C15H10N2O2S in Cc, No. 9 by r2SCAN+rVV10 → ΔE_hull 220 meV/atom, cohesive energy 5.35 eV/atom, density 1.47 g/cm³
Ga3CuMg3 in C2/m, No. 12 by r²SCAN → reflectivity at 450 nm 69 %, reflectivity at 550 nm 57 %, reflectivity at 633 nm 59 %, reflectivity at 650 nm 61 %
AgPtY2 in P2_1/m, No. 11 by r²SCAN → ratio of absorption cross-section to particle volume for a small sphere suspended in water at wavelengths of 400 to 700 nm 28 μm²/μm³, ratio of absorption cross-section to particle volume for a small sphere suspended in water at wavelengths of 700 to 1350 nm 6.0 μm²/μm³
C6H8MnO4S2 in P2_12_12, No. 18 by r2SCAN+rVV10 → electron m* (∥ c) 3.1 m_e, m_e* along b 17 m_e, m_e* along a 34 m_e